Relaxed structures from a DFT study of interstitial Au in Zn2SnO4 (P4122)

They can include metastable forms and reference structures, such as a clean host or a free molecule. Learned potentials proposed many of the starting structures, and made any amorphous part.

A periodic cell (AuO64Sn16Zn32, charge +4, net moment 1 μB), relaxed in DD-RSH-CAM with forces of up to 0.11 eV/Å left:
113
Lattice="6.133 6.133 -8.6148 6.133 -6.133 -8.6148 -6.133 6.133 -8.6148" pbc="T T T"
Zn 4.782 6.125 -23.724
O 4.545 3.281 -21.679
O 4.549 6.01 -21.67
Zn 6.14 4.731 -21.575
O 7.694 3.22 -21.415
Zn 4.572 7.574 -20.641
O 2.913 4.581 -19.516
Sn 7.613 3.126 -19.401
O 6.206 4.551 -19.409
O 2.953 1.627 -19.221
O 6.187 1.569 -19.191
O 9.033 1.637 -19.239
O 3.089 7.865 -19.219
Zn 4.543 4.683 -18.325
O 1.608 0.128 -17.271
O 7.763 0.084 -17.278
O 7.651 2.901 -17.281
O 1.528 3.005 -17.321
O 1.548 6.223 -17.294
O 1.599 9.05 -17.305
O 10.714 0.108 -17.179
O 4.626 0.333 -17.24
Zn -0.004 1.44 -17.215
Sn 9.264 1.467 -17.21
Sn 2.963 1.581 -17.153
Au 6.139 1.594 -17.195
O 4.425 3.071 -17.062
O 4.536 6.202 -17.102
Sn 3.032 7.535 -17.127
Zn 1.513 4.638 -16.119
O 6.025 1.623 -15.203
O 9.321 1.644 -15.177
Zn -1.406 6.145 -15.191
O -0.091 1.62 -15.116
O 3.208 1.615 -15.135
Sn -1.452 3.096 -15.061
O -0.124 7.7 -15.097
O 3.179 7.729 -15.097
Sn -1.456 9.216 -15.112
O -0.081 10.684 -15.057
O 3.203 -1.547 -14.957
O 6 -1.533 -15.011
Zn 4.662 0.003 -15.007
Sn 4.612 3.149 -15.004
O -0.124 4.611 -14.981
O 6.031 4.565 -14.958
Zn 4.723 6.172 -14.99
O 3.15 4.585 -14.913
Zn 7.734 1.583 -13.958
Zn 1.515 7.695 -13.98
Zn 1.521 1.575 -13.947
O 4.511 -2.883 -12.985
Sn 9.154 -1.426 -12.968
O 4.532 -0.042 -12.955
O -1.594 3.229 -13.007
O 4.53 3.224 -12.979
Sn 3.048 -1.405 -12.905
Zn 6.104 -1.356 -12.91
O 7.7 -0.043 -12.87
Sn 3.06 4.72 -12.876
Zn 0.036 4.755 -12.948
Zn 6.127 4.756 -12.86
O 4.551 6.059 -12.903
O 7.734 -2.924 -12.81
O 1.542 -0.062 -12.829
O 1.577 3.245 -12.777
O 7.743 3.219 -12.775
O 1.562 6.079 -12.793
O -1.576 6.048 -12.56
Zn -1.706 7.918 -11.946
Zn 4.584 1.562 -11.801
Sn 7.56 -3.017 -10.772
O 2.912 -1.563 -10.849
O 6.199 -1.552 -10.839
Zn 7.492 -0.006 -10.761
O -3.051 4.495 -10.831
O 0.031 4.547 -10.759
O 2.924 4.568 -10.823
O 6.273 4.568 -10.773
Zn 1.541 6.139 -10.759
O 6.21 -4.504 -10.69
Zn 1.352 0.027 -10.747
O 2.886 1.581 -10.655
O 6.257 1.59 -10.718
O -0.04 1.726 -10.705
Sn 1.488 3.078 -10.742
Sn 7.605 3.07 -10.724
Zn -1.512 5.8 -10.49
Zn -1.476 3.265 -10.247
Zn 4.585 -1.516 -9.708
Zn 4.618 4.583 -9.665
O 1.553 0.094 -8.656
O 1.568 2.922 -8.703
O 4.541 0.114 -8.601
Zn 6.117 1.429 -8.626
Sn 3.048 1.458 -8.604
O 4.507 -3.15 -8.493
Zn -0.002 1.354 -8.48
O 4.53 2.926 -8.53
O -1.584 2.805 -8.408
Zn 1.501 4.531 -7.493
Zn -4.567 4.589 -7.546
Zn 1.52 -1.443 -7.436
O 3.214 1.573 -6.546
O -0.097 1.594 -6.423
Sn -1.467 3.081 -6.402
O 3.179 4.537 -6.388
O 3.224 -1.51 -6.317
Zn 1.55 1.557 -5.352
Sn 3.049 -1.436 -4.293
O 1.596 -0.071 -4.185
Zn -1.542 1.597 -3.227
Zn 1.32 0.057 -2.122

A periodic cell (AuO64Sn16Zn32, charge +3), relaxed in DD-RSH-CAM:
113
Lattice="6.133 6.133 -8.6148 6.133 -6.133 -8.6148 -6.133 6.133 -8.6148" pbc="T T T"
Zn 4.731 6.153 -23.726
O 4.541 3.325 -21.733
O 4.546 6.038 -21.663
Zn 6.143 4.766 -21.605
O 7.706 3.255 -21.48
Zn 4.592 7.6 -20.612
Sn 7.529 3.065 -19.463
O 2.961 4.547 -19.487
O 6.189 4.555 -19.435
O 9.022 1.626 -19.259
Sn 1.484 9.223 -19.304
O 3.028 1.589 -19.218
O 3.113 7.902 -19.192
Zn 4.584 4.647 -18.306
O 1.62 0.119 -17.252
O 7.609 0.21 -17.275
O 7.632 2.916 -17.316
O 1.643 2.987 -17.307
O 1.571 6.215 -17.274
O 1.627 9.058 -17.278
O 10.66 0.116 -17.192
O 4.659 0.271 -17.224
Zn 0 1.407 -17.213
Sn 9.226 1.494 -17.227
Au 6.146 1.572 -17.156
Sn 3.027 1.518 -17.128
O 4.548 6.178 -17.099
Sn 3.054 7.53 -17.12
O 4.655 2.919 -17.022
Zn 1.556 4.612 -16.102
O 9.301 1.646 -15.181
O -0.096 1.618 -15.136
O 3.21 1.61 -15.116
Sn -1.463 3.094 -15.081
Zn -1.413 6.158 -15.138
O -0.134 7.73 -15.118
O 3.194 7.726 -15.095
Sn -1.465 9.256 -15.148
O -0.094 10.724 -15.087
O 6.029 -1.552 -14.962
O 9.291 -1.554 -15.011
O -0.119 4.596 -15.024
Zn 4.75 6.14 -14.992
O 3.237 -1.537 -14.934
Zn 4.746 0.028 -14.895
Sn 4.692 3.077 -14.893
O 3.217 4.527 -14.922
O 6.059 4.557 -14.926
O 5.951 1.583 -14.656
Zn 1.522 1.573 -13.958
Zn 1.506 7.707 -13.991
Zn 7.709 1.578 -13.876
O 4.525 -2.903 -12.964
Sn 9.167 -1.419 -12.951
O -1.591 3.22 -13.028
Zn 0.039 4.731 -12.99
Sn 3.045 -1.418 -12.879
Zn 6.114 -1.383 -12.852
O 4.512 3.271 -12.869
Sn 3.068 4.725 -12.883
O 1.575 6.045 -12.9
O 4.561 6.071 -12.896
O 7.76 -2.936 -12.783
O 1.546 -0.051 -12.826
O 4.531 -0.097 -12.833
O 7.72 -0.068 -12.783
O 1.577 3.239 -12.782
Zn 6.134 4.778 -12.823
O 7.764 3.238 -12.721
O -1.583 6.034 -12.732
Zn -1.608 7.916 -12.058
Zn 4.612 1.564 -11.785
O 0.079 7.661 -11.077
Zn 1.485 6.194 -10.852
O 2.867 -1.61 -10.836
O 6.228 -1.593 -10.783
O -3.03 4.557 -10.83
O 0.016 4.562 -10.8
O 2.88 4.616 -10.818
O 6.251 -4.52 -10.664
Sn 7.617 -3.044 -10.744
Zn 1.363 0.007 -10.741
Zn 7.492 -0.026 -10.724
O 6.281 1.595 -10.68
O -0.028 1.732 -10.685
Sn 1.482 3.093 -10.746
O 6.286 4.587 -10.739
O 2.887 1.598 -10.648
Zn -1.434 5.934 -10.552
Zn -1.493 3.358 -10.208
Zn 4.56 -1.523 -9.711
Zn 4.596 4.604 -9.687
O 1.548 0.103 -8.654
O 1.572 2.956 -8.705
O 4.533 0.114 -8.591
Zn 6.122 1.408 -8.608
Sn 3.045 1.463 -8.606
O 4.52 2.943 -8.552
O 4.505 -3.161 -8.508
Zn 0.001 1.366 -8.491
O -1.562 2.802 -8.392
Zn 1.514 -1.471 -7.463
Zn -4.54 4.596 -7.516
Zn 1.48 4.575 -7.502
O 3.209 1.604 -6.555
O -0.089 1.585 -6.423
Sn -1.454 3.078 -6.38
O 3.208 -1.529 -6.337
Zn 1.555 1.559 -5.347
Sn 3.051 -1.439 -4.304
O 1.601 -0.064 -4.182
Zn -1.525 1.591 -3.2
Zn 1.391 0.049 -2.111

A periodic cell (AuO64Sn16Zn32, charge +2, net moment 1 μB), relaxed in DD-RSH-CAM with forces of up to 0.24 eV/Å left:
113
Lattice="6.133 6.133 -8.6148 6.133 -6.133 -8.6148 -6.133 6.133 -8.6148" pbc="T T T"
Zn 4.731 6.115 -23.697
O 4.537 3.189 -21.639
Zn 6.175 4.756 -21.593
O 4.561 6.027 -21.578
O 7.759 3.196 -21.463
Sn 3.072 4.679 -21.541
Zn 4.579 7.669 -20.454
O 2.969 4.51 -19.482
O 6.329 4.575 -19.533
Sn 7.63 3.054 -19.417
O 2.903 1.587 -19.263
O 6.227 1.603 -19.323
O 9.075 1.585 -19.274
O 2.913 7.764 -19.295
Zn 4.761 4.655 -18.538
O 1.776 6.157 -17.469
O 7.71 2.924 -17.357
O 1.63 2.983 -17.358
O 7.727 0.073 -17.291
Sn 3.119 7.67 -17.278
O 1.549 9.037 -17.32
O 1.545 0.119 -17.239
O 4.565 0.135 -17.196
O 10.679 0.108 -17.159
Zn -0.028 1.448 -17.182
Sn 3.052 1.437 -17.227
Zn 6.176 1.362 -17.244
Sn 9.191 1.451 -17.223
O 4.5 6.162 -17.224
O 4.402 3.105 -17.119
Zn 2.885 4.489 -16.906
Zn 7.643 4.564 -16.156
Au 0.645 5.374 -16.087
O 9.258 1.547 -15.166
O 3.214 1.617 -15.192
O 6.046 1.574 -15.17
O 3.198 7.726 -15.233
Zn 4.736 -0.005 -15.09
O -0.147 1.609 -15.094
O -0.115 7.654 -15.146
Sn -1.471 9.2 -15.056
O 9.335 -1.601 -14.969
Sn 4.719 3.05 -15.031
O 3.278 4.574 -14.973
O 6.044 4.553 -15.005
Zn 4.76 6.143 -15.026
O -0.094 10.66 -15.037
O -0.402 4.571 -14.721
Zn 7.641 1.543 -13.982
Zn 1.532 1.585 -14.018
Zn 1.566 7.694 -13.995
O 4.552 -2.935 -13.046
O 4.572 -0.086 -12.992
O -1.721 3.176 -12.957
O 4.512 3.203 -13.008
O 4.516 6.049 -12.954
Sn 3.084 -1.444 -12.946
Zn 6.13 -1.415 -12.944
O 1.611 -0.074 -12.916
O 7.71 -0.1 -12.877
Sn 3.027 4.687 -12.924
Zn 6.081 4.747 -12.884
O 1.544 6.048 -12.883
O -1.694 6.068 -12.869
O 7.719 -2.926 -12.823
O 1.576 3.209 -12.811
O 7.645 3.198 -12.795
Zn -0.094 4.793 -12.771
Zn 4.55 1.542 -11.862
Zn -1.573 7.709 -11.791
O 2.964 -1.599 -10.897
Zn 7.48 0.041 -10.872
O 2.9 4.546 -10.871
Sn 7.565 -3.079 -10.792
O 6.23 -1.57 -10.817
Zn 1.463 0.026 -10.82
Sn 1.436 3.066 -10.767
Sn 7.546 3.082 -10.763
O -3.262 4.552 -10.817
O 0.077 4.561 -10.786
O 6.182 4.557 -10.781
Zn 1.416 6.135 -10.76
O 6.19 -4.532 -10.679
O 0.089 1.562 -10.712
O 2.928 1.588 -10.656
O 6.187 1.589 -10.706
Zn 4.573 -1.567 -9.707
Zn -1.567 4.619 -9.695
Zn 4.537 4.633 -9.693
O 1.581 0.067 -8.674
Zn 6.01 1.635 -8.694
O 1.583 2.916 -8.72
Zn 0.015 1.37 -8.622
Sn 3.035 1.442 -8.613
O 4.581 0.094 -8.537
O -1.562 2.954 -8.533
O 4.488 2.951 -8.494
O 4.506 -3.172 -8.444
Zn -4.588 4.603 -7.528
Zn 1.55 4.577 -7.543
O 3.155 1.605 -6.555
O -0.103 1.567 -6.537
Sn -1.444 3.069 -6.473
Sn 4.529 -3.133 -6.374
O -2.917 4.541 -6.384
O -0.088 4.552 -6.428
O 3.088 -1.602 -6.298
Zn 4.418 0.063 -6.289
Zn 1.492 1.542 -5.353
Sn 2.976 -1.454 -4.245
O 1.509 -0.077 -4.215
Zn -1.552 1.553 -3.228
Zn 1.336 0.009 -2.11

A periodic cell (AuO64Sn16Zn32, charge +1), relaxed in DD-RSH-CAM with forces of up to 0.14 eV/Å left:
113
Lattice="6.133 6.133 -8.6148 6.133 -6.133 -8.6148 -6.133 6.133 -8.6148" pbc="T T T"
Zn 4.726 6.144 -23.688
O 6.021 4.572 -23.645
O 4.524 3.22 -21.632
Zn 6.16 4.761 -21.585
O 4.548 6.042 -21.573
O 7.75 3.199 -21.461
Sn 3.064 4.69 -21.527
Zn 4.567 7.683 -20.456
O 2.967 4.487 -19.48
O 6.309 4.577 -19.518
Sn 7.623 3.06 -19.416
O 2.921 1.553 -19.29
O 6.226 1.605 -19.327
O 9.076 1.592 -19.276
O 2.921 7.778 -19.294
Zn 4.737 4.645 -18.495
O 1.802 6.151 -17.509
O 1.649 2.872 -17.389
O 7.709 2.928 -17.357
O 7.734 0.082 -17.296
Zn 6.18 1.367 -17.25
Sn 3.112 7.647 -17.272
O 1.546 9.027 -17.313
O 1.559 0.077 -17.248
O 4.589 0.11 -17.199
O 10.685 0.117 -17.165
Zn -0.005 1.44 -17.185
Sn 3.069 1.394 -17.246
Sn 9.2 1.463 -17.227
O 4.523 6.172 -17.21
O 4.407 3.082 -17.111
Zn 2.806 4.41 -16.834
Zn 7.661 4.583 -16.167
Au 0.694 5.358 -16.097
Zn 1.528 10.714 -16.136
O 3.235 1.593 -15.197
O 6.066 1.552 -15.168
O 9.276 1.564 -15.168
O 3.192 7.728 -15.226
Zn 4.733 -0.012 -15.079
O -0.134 1.614 -15.097
O -0.17 7.755 -15.108
Sn -1.5 9.242 -15.059
O 9.308 -1.569 -14.961
Sn -1.573 3.03 -15
Sn 4.751 3.032 -15.02
O 3.363 4.547 -14.952
O 6.081 4.534 -15.001
Zn 4.782 6.124 -15.039
O -0.388 4.579 -14.709
Zn 7.664 1.548 -13.974
Zn 1.545 1.585 -14.026
Zn 1.524 7.681 -14.028
O 4.544 -2.937 -13.041
O 4.568 -0.089 -12.979
O -1.732 3.172 -12.964
O 4.535 3.187 -12.992
O 4.534 6.044 -12.951
Sn 3.077 -1.445 -12.938
Zn 6.122 -1.426 -12.931
O 1.605 -0.072 -12.91
O 7.7 -0.094 -12.862
Sn 3.045 4.686 -12.932
Zn 6.093 4.735 -12.883
O -1.692 6.081 -12.889
O 1.567 6.059 -12.871
O 7.714 -2.927 -12.827
O 1.595 3.211 -12.824
O 7.65 3.196 -12.792
Zn -0.081 4.827 -12.794
Zn 4.55 1.541 -11.839
Zn -1.569 7.718 -11.815
Zn 4.581 7.681 -11.845
O 2.957 -1.594 -10.89
Zn 7.462 0.025 -10.852
O 2.903 4.551 -10.878
Sn 7.573 -3.104 -10.799
O 6.226 -1.596 -10.822
Zn 1.447 0.03 -10.81
Sn 1.43 3.073 -10.784
Sn 7.546 3.074 -10.756
O -3.257 4.549 -10.826
O 0.076 4.57 -10.807
O 6.185 4.551 -10.78
Zn 1.429 6.143 -10.769
O 6.194 -4.555 -10.695
O 0.079 1.578 -10.724
O 2.904 1.603 -10.668
O 6.183 1.584 -10.685
Zn 4.59 -1.532 -9.671
Zn -1.567 4.6 -9.71
Zn 4.54 4.629 -9.688
O 1.544 0.089 -8.68
O 1.557 2.945 -8.73
O 4.487 0.141 -8.565
Zn -0.005 1.386 -8.63
Sn 3.001 1.474 -8.616
Zn 5.999 1.575 -8.641
O 4.506 -3.17 -8.453
O -1.572 2.95 -8.529
O 4.472 2.975 -8.498
Zn 1.533 4.593 -7.543
O 3.132 1.629 -6.557
O -0.108 1.57 -6.529
Sn -1.458 3.062 -6.467
O -2.925 4.539 -6.376
O -0.099 4.547 -6.419
O 3.096 -1.591 -6.311
Zn 4.476 0.086 -6.34
Zn 1.499 1.538 -5.36
Sn 2.987 -1.45 -4.259
O 1.513 -0.082 -4.223
Zn 1.346 -0.006 -2.118

A periodic cell (AuO64Sn16Zn32, charge +3, net moment 2 μB), relaxed in DD-RSH-CAM:
113
Lattice="6.133 6.133 -8.6148 6.133 -6.133 -8.6148 -6.133 6.133 -8.6148" pbc="T T T"
Zn 4.761 6.138 -23.722
O 4.541 3.291 -21.683
O 4.547 6.019 -21.66
Zn 6.14 4.742 -21.569
O 7.7 3.237 -21.416
Zn 4.574 7.582 -20.623
O 2.927 4.571 -19.5
O 6.192 1.574 -19.352
Sn 7.594 3.12 -19.387
O 6.199 4.567 -19.41
O 9.042 1.638 -19.252
O 2.962 1.621 -19.224
O 3.084 7.866 -19.205
Zn 4.557 4.647 -18.299
O 1.56 0.132 -17.265
O 7.735 0.124 -17.272
O 1.557 2.998 -17.314
O 7.764 3.005 -17.311
O 1.547 6.217 -17.281
O 1.602 9.049 -17.294
O 10.689 0.125 -17.173
O 4.498 0.208 -17.216
Sn 9.239 1.5 -17.21
Au 6.136 1.564 -17.159
Sn 2.969 1.542 -17.143
O 4.534 6.189 -17.097
Sn 3.033 7.526 -17.119
O 4.483 3.007 -17.047
Zn 1.525 4.622 -16.107
O 9.316 1.657 -15.166
Zn -1.41 6.151 -15.164
O -0.097 1.621 -15.1
O 3.188 1.621 -15.122
Sn -1.453 3.101 -15.051
O -0.127 7.711 -15.092
O 3.18 7.727 -15.092
Sn -1.458 9.23 -15.109
O -0.087 10.697 -15.055
O 9.308 -1.583 -14.995
O 6.012 -1.544 -15
Zn 4.679 0.001 -15.017
O 5.999 1.603 -15.009
Sn 4.635 3.118 -14.976
O -0.118 4.612 -14.978
O 6.042 4.559 -14.955
Zn 4.736 6.154 -14.991
O 3.201 -1.557 -14.948
O 3.168 4.568 -14.911
Zn 1.515 7.708 -13.966
Zn 1.521 1.579 -13.945
Zn 7.705 1.583 -13.94
O 4.516 -2.887 -12.981
Sn 9.159 -1.422 -12.955
O -1.598 3.228 -12.998
Sn 3.047 -1.403 -12.898
Zn 6.105 -1.356 -12.898
O 4.532 -0.053 -12.936
O 4.52 3.237 -12.947
Sn 3.061 4.725 -12.873
Zn 0.031 4.759 -12.942
Zn 6.127 4.756 -12.856
O 4.555 6.062 -12.902
O 7.737 -2.921 -12.801
O 1.541 -0.054 -12.824
O 7.706 -0.049 -12.839
O 1.574 3.249 -12.771
O 7.743 3.226 -12.757
O 1.565 6.074 -12.813
O -1.582 6.045 -12.588
Zn -1.62 7.93 -11.924
Zn 4.585 1.56 -11.801
O 2.911 -1.557 -10.855
Sn 7.576 -3.026 -10.76
O 6.206 -1.562 -10.821
O -3.063 4.498 -10.827
O 0.022 4.552 -10.763
O 2.911 4.585 -10.818
O 6.264 4.571 -10.761
Zn 1.52 6.175 -10.764
O 6.215 -4.502 -10.691
Zn 1.36 0.026 -10.742
Zn 7.492 -0.013 -10.748
O 6.257 1.588 -10.705
O -0.038 1.732 -10.692
Sn 1.483 3.092 -10.737
Sn 7.598 3.075 -10.713
O 2.888 1.596 -10.648
Zn -1.508 5.838 -10.48
Zn -1.488 3.301 -10.23
Zn 4.576 -1.522 -9.701
Zn 4.603 4.607 -9.658
O 1.552 0.112 -8.653
O 1.573 2.939 -8.7
Zn 6.114 -4.684 -8.596
O 4.538 0.117 -8.591
Zn 6.116 1.424 -8.614
Sn 3.049 1.466 -8.598
O 4.543 -3.155 -8.483
Zn -0.004 1.356 -8.483
O 4.527 2.937 -8.526
O -1.582 2.794 -8.401
Zn 1.53 -1.474 -7.471
Zn -4.567 4.6 -7.54
Zn 1.503 4.575 -7.509
O 3.213 1.585 -6.541
O -0.096 1.589 -6.42
Sn -1.463 3.079 -6.394
O 3.228 -1.505 -6.311
Zn 1.551 1.56 -5.342
Sn 3.047 -1.431 -4.286
O 1.588 -0.07 -4.18
Zn -1.546 1.598 -3.217
Zn 1.323 0.057 -2.115

A periodic cell (AuO64Sn16Zn32, charge +2, net moment 1 μB), relaxed in HSE06:
113
Lattice="6.133 6.133 -8.6148 6.133 -6.133 -8.6148 -6.133 6.133 -8.6148" pbc="T T T"
Zn 4.768 6.092 -23.748
O 4.542 3.17 -21.653
O 4.58 5.954 -21.686
Zn 6.159 4.68 -21.587
O 7.712 3.204 -21.437
Zn 4.65 7.52 -20.686
O 2.925 4.568 -19.497
Sn 7.573 3.102 -19.383
O 6.184 4.557 -19.445
O 6.215 1.552 -19.304
O 9.087 1.639 -19.273
O 3.098 7.856 -19.278
O 2.96 1.622 -19.217
Zn 4.56 4.618 -18.314
O 7.653 0.099 -17.3
O 1.538 3.005 -17.311
O 7.732 2.983 -17.312
O 1.566 6.2 -17.324
O 1.608 9.054 -17.331
O 1.603 0.125 -17.249
O 10.664 0.076 -17.192
Sn 9.202 1.465 -17.211
O 4.557 6.204 -17.158
Sn 3.046 7.535 -17.177
Sn 3.001 1.59 -17.138
Zn 6.195 1.697 -17.063
O 4.54 3.041 -17.081
O 4.561 0.37 -16.858
Zn 1.551 4.617 -16.135
O 9.324 1.586 -15.171
O -0.089 1.566 -15.124
O 3.178 1.709 -15.097
Sn -1.447 3.062 -15.086
Zn -1.409 6.139 -15.099
O -0.07 7.686 -15.145
O 3.204 7.747 -15.146
Sn -1.436 9.18 -15.101
O -0.059 10.662 -15.069
O 3.21 -1.567 -14.968
O 6.068 -1.537 -15.029
O 6.085 1.686 -15.025
Sn 4.687 3.155 -15.014
O -0.086 4.564 -15.037
O 3.199 4.627 -14.964
O 6.072 4.63 -14.985
Zn 4.76 6.185 -15.038
Zn 4.809 0.095 -14.911
Zn 1.536 1.557 -13.994
Zn 1.546 7.722 -14.016
Zn 7.721 1.578 -13.945
O 4.554 -2.899 -13.011
Sn 9.183 -1.487 -12.951
O -1.619 3.161 -13.022
O 4.564 3.26 -12.959
Zn 0.042 4.801 -13.039
O -1.566 6.058 -12.974
Sn 3.063 -1.425 -12.916
Zn 6.139 -1.405 -12.911
O 1.555 -0.069 -12.862
O 4.567 -0.06 -12.931
O 7.732 -0.071 -12.856
O 1.626 3.218 -12.852
Sn 3.085 4.728 -12.923
Zn 6.142 4.81 -12.879
O 1.585 6.097 -12.859
O 4.563 6.103 -12.936
O 7.708 -2.944 -12.828
O 7.711 3.231 -12.813
Zn -1.573 7.696 -11.852
Zn 4.616 1.578 -11.846
O 0.011 4.346 -11.04
O 2.918 -1.572 -10.861
O -3.156 4.522 -10.884
O 2.903 4.59 -10.852
Sn 7.577 -3.055 -10.768
O 6.191 -1.586 -10.829
Zn 1.356 -0.015 -10.774
Zn 7.489 -0.04 -10.783
O 0.023 1.616 -10.761
Sn 1.534 3.007 -10.822
Sn 7.559 3.082 -10.765
O 6.234 4.596 -10.78
Zn 1.617 6.252 -10.843
O 6.229 -4.555 -10.699
O 2.959 1.552 -10.692
O 6.252 1.561 -10.731
Zn -1.661 3.258 -10.435
Zn 4.574 -1.553 -9.698
Zn 4.595 4.581 -9.686
Au -0.762 5.478 -9.637
O 1.584 2.937 -8.763
O 1.562 0.085 -8.692
Zn 6.115 -4.747 -8.624
O 4.557 0.071 -8.579
Zn 0.011 1.363 -8.568
Sn 3.07 1.436 -8.623
Zn 6.125 1.387 -8.626
O 4.55 2.92 -8.551
O 4.543 -3.2 -8.524
O -1.552 2.852 -8.515
Zn -4.54 4.593 -7.555
Zn 1.546 -1.497 -7.506
Zn 1.562 4.562 -7.539
O 3.196 1.575 -6.573
O -0.07 1.613 -6.494
Sn -1.438 3.11 -6.46
O 3.206 -1.577 -6.375
O 3.196 4.515 -6.395
Zn 1.558 1.556 -5.385
Sn 3.056 -1.423 -4.334
O 1.596 -0.038 -4.216
Zn -1.505 1.604 -3.229
Zn 1.442 0.026 -2.107

A periodic cell (AuO64Sn16Zn32, charge +2, net moment 1 μB), relaxed in DD-RSH-CAM with forces of up to 0.19 eV/Å left:
113
Lattice="6.133 6.133 -8.6148 6.133 -6.133 -8.6148 -6.133 6.133 -8.6148" pbc="T T T"
Zn 4.757 6.091 -23.748
O 4.535 3.168 -21.664
O 4.574 5.937 -21.689
Zn 6.158 4.67 -21.589
O 7.718 3.205 -21.426
Zn 4.652 7.507 -20.695
O 2.923 4.556 -19.513
Sn 7.578 3.099 -19.382
O 6.202 4.554 -19.443
O 6.23 1.555 -19.307
O 9.082 1.643 -19.262
O 3.104 7.863 -19.27
O 2.96 1.629 -19.21
Zn 4.564 4.624 -18.314
O 7.651 0.113 -17.302
O 1.545 3.009 -17.319
O 7.735 2.979 -17.322
O 1.574 6.219 -17.323
O 1.617 9.052 -17.342
O 1.607 0.145 -17.247
O 10.658 0.093 -17.191
Sn 9.198 1.47 -17.211
O 4.553 6.22 -17.158
Sn 3.051 7.545 -17.182
Sn 3 1.603 -17.142
Zn 6.191 1.713 -17.057
O 4.531 3.048 -17.068
O 4.564 0.403 -16.867
Zn 1.543 4.625 -16.134
O 9.321 1.596 -15.181
O 3.204 7.754 -15.16
O -0.109 1.572 -15.119
O 3.174 1.721 -15.11
Sn -1.457 3.061 -15.084
Zn -1.416 6.137 -15.099
O -0.088 7.694 -15.146
Sn -1.446 9.182 -15.1
O -0.076 10.655 -15.071
O 3.21 -1.575 -14.96
O 6.046 -1.542 -15.035
O 6.065 1.693 -15.021
Sn 4.676 3.155 -15.014
O -0.103 4.556 -15.035
O 6.054 4.623 -14.984
Zn 4.746 6.184 -15.037
Zn 4.793 0.093 -14.919
O 3.2 4.62 -14.947
Zn 1.533 1.554 -13.995
Zn 1.542 7.717 -14.018
Zn 7.71 1.573 -13.946
O 4.548 -2.9 -13.023
Sn 9.186 -1.497 -12.957
O -1.619 3.163 -13.024
O 4.554 3.261 -12.97
Zn 0.042 4.784 -13.031
O -1.568 6.038 -12.973
Sn 3.064 -1.434 -12.919
Zn 6.135 -1.415 -12.913
O 1.562 -0.086 -12.863
O 4.56 -0.075 -12.935
O 7.737 -0.092 -12.861
Sn 3.083 4.72 -12.918
Zn 6.144 4.796 -12.879
O 1.591 6.08 -12.863
O 4.558 6.084 -12.934
O 7.716 -2.944 -12.815
O 1.629 3.219 -12.838
O 7.722 3.229 -12.803
Zn -1.565 7.692 -11.858
Zn 4.62 1.57 -11.846
O 0.031 4.354 -11.015
O 2.916 -1.582 -10.874
O -3.143 4.5 -10.896
O 2.906 4.584 -10.861
Zn 1.627 6.253 -10.85
Sn 7.586 -3.059 -10.763
O 6.21 -1.593 -10.829
Zn 1.369 -0.014 -10.774
Zn 7.497 -0.04 -10.783
O 0.026 1.638 -10.764
Sn 1.541 3.015 -10.818
Sn 7.576 3.082 -10.765
O 6.257 4.588 -10.778
O 6.243 -4.548 -10.699
O 2.952 1.562 -10.683
O 6.271 1.57 -10.734
Zn -1.634 3.241 -10.446
Zn 4.578 -1.549 -9.699
Zn 4.605 4.588 -9.684
Au -0.765 5.486 -9.625
O 1.591 2.935 -8.771
O 1.567 0.101 -8.691
Zn 6.113 -4.731 -8.623
O 4.552 0.087 -8.582
Zn 0.012 1.373 -8.561
Sn 3.07 1.443 -8.626
Zn 6.128 1.398 -8.628
O 4.532 -3.201 -8.512
O -1.557 2.852 -8.511
O 4.541 2.918 -8.54
Zn -4.546 4.6 -7.555
Zn 1.541 -1.493 -7.504
Zn 1.558 4.567 -7.534
O 3.198 1.581 -6.586
O -0.086 1.617 -6.49
Sn -1.448 3.108 -6.463
O 3.207 -1.586 -6.36
O 3.195 4.506 -6.387
Zn 1.553 1.551 -5.382
Sn 3.058 -1.431 -4.329
O 1.603 -0.056 -4.216
Zn -1.501 1.597 -3.229
Zn 1.45 0.029 -2.107
